{"formula": "hexagonal ordered In0.25Ga0.75", "sg": "P63/mmc", "xc": "DFT (r2SCAN)", "optical reflectivity R at 450 nm [%]": 94, "optical reflectivity R at 550 nm [%]": 94, "optical reflectivity R at 633 nm [%]": 93, "optical reflectivity R at 650 nm [%]": 93}
{"formula": "orthorhombic Y5PdIn2", "sg": "Pbam", "xc": "DFT (r2SCAN)", "optical reflectivity R at 450 nm [%]": 39, "optical reflectivity R at 550 nm [%]": 49, "optical reflectivity R at 633 nm [%]": 56, "optical reflectivity R at 650 nm [%]": 57}
{"formula": "HfNiPtCu", "sg": "I-4m2", "xc": "DFT (r2SCAN)", "optical reflectivity R at 450 nm [%]": 53, "optical reflectivity R at 550 nm [%]": 53, "optical reflectivity R at 633 nm [%]": 53, "optical reflectivity R at 650 nm [%]": 54}
{"formula": "tetragonal Sc4Co", "sg": "I41/amd", "xc": "DFT (r2SCAN)", "optical reflectivity R at 450 nm [%]": 50, "optical reflectivity R at 550 nm [%]": 51, "optical reflectivity R at 633 nm [%]": 50, "optical reflectivity R at 650 nm [%]": 49}
{"formula": "YMg4Cu2", "sg": "Cmmm", "xc": "DFT (r2SCAN)", "optical reflectivity R at 450 nm [%]": 64, "optical reflectivity R at 550 nm [%]": 68, "optical reflectivity R at 633 nm [%]": 70, "optical reflectivity R at 650 nm [%]": 71}
{"formula": "La4PtAg3", "sg": "Pmm2", "xc": "DFT (r2SCAN)", "optical reflectivity R at 450 nm [%]": 42, "optical reflectivity R at 550 nm [%]": 45, "optical reflectivity R at 633 nm [%]": 57, "optical reflectivity R at 650 nm [%]": 59}
{"formula": "tetragonal LaIn2Ga2", "sg": "I4/mmm", "xc": "DFT (r2SCAN)", "optical reflectivity R at 450 nm [%]": 64, "optical reflectivity R at 550 nm [%]": 59, "optical reflectivity R at 633 nm [%]": 57, "optical reflectivity R at 650 nm [%]": 58}
{"formula": "SrGa3Ge", "sg": "I4mm", "xc": "DFT (r2SCAN)", "optical reflectivity R at 450 nm [%]": 62, "optical reflectivity R at 550 nm [%]": 59, "optical reflectivity R at 633 nm [%]": 60, "optical reflectivity R at 650 nm [%]": 59}